compound, space group, system, functional, volume per atom [Å³/atom]
Ca2TiZrO6, P4/mmm, at 2 GPa, PET-OMAD-S+D3(BJ) (machine-learned potential), 12.2
HfVPtTe6, P3m1, -, PBE+D3(BJ), 26.0